Calculations on the band of the O-H stretch of OH bonded to Ge (one mode per cell) at the reacting site after the step H2O(g) → OH* + H* (at the two atoms of one dimer (bare Ge and bare Ge)) on (001) face of silicon (2×1 structure, rest of the surface covered with H) (A_cell = 2.4 nm²) with r2SCAN+rVV10 (remark: not checked against measurements; the product may have lower forms) yield a per-cell infrared absorption intensity for light polarized normal to the surface of 16 km/mol.